We ran PBEsol on Ti2ScN3 in P-3m1 (remark: doubtful: two programs disagree under PBEsol) and found that its ΔHf is -1.99 eV per atom. We ran MS-PBEl on Sn2Si3C4Ge in R3m and found that its ΔHf is 0.50 eV per atom.